Simulation summary

HSE06 on r2SCAN geometries run on amorphous InGaZnO4 of low density (5.53 g/cm³), O atom (bonded to 1 Ga and 3 Zn at 1.88 to 2.04 Å), defect-free, quenched sample 8 (remark: such values missed their lab check; a learned potential made the glass) finished: ¹⁷O quadrupole coupling constant (C_Q) = -2.10 MHz
LAK on r2SCAN geometries run on amorphous In-Ga-Zn oxide (In:Ga:Zn = 4:2:3), O atom (bonded to 3 In and 1 Zn; 3.03 Å from the defect) at an O vacancy holding one H (charge -1; as H on metal; the missing O was bonded to 2 In and 2 Ga; nearest metals In at 1.5 Å, Zn at 1.7 Å, In at 2.3 Å, Ga at 2.8 Å and Ga at 3.7 Å) (remark: such values missed their lab check; a learned potential made the glass; metals trap two of the electrons, and in HSE06 such forms are almost never as stable as charge +1; the sign means little, as η is near 1) finished: ¹⁷O quadrupole coupling constant (C_Q) = 1.64 MHz